DFT results

GGA-PBE predicts that TiSiO4 in F-43m (pressure: 1.5 GPa) has a mean electronic relative permittivity of 2.574, a long-wavelength refractive index (mean over directions) of 1.604 and a birefringence (extraordinary less ordinary index) of 0.000.
PET-OMat-S (machine-learned potential) predicts that a nanosheet of MoSeTe has a mean in-plane Young's modulus of the sheet of 64.29 N/m.